hybrid DFT (HSE06) gives monoclinic SrPb₃Ge₂Se₈ (space group C2, No. 5) (remark: doubtful: it includes the strain energy of another functional's geometry) an E_mix (ref. Sr₂GeSe₄ and Pb₂GeSe₄, both Ama2) of -7.081 meV per atom.
hybrid DFT (HSE06) gives Sr3PbGe2Se8 (space group C2) (remark: doubtful: it includes the strain energy of another functional's geometry) an E_mix (ref. Sr₂GeSe₄ and Pb₂GeSe₄, both Ama2) of 1.544 meV per atom.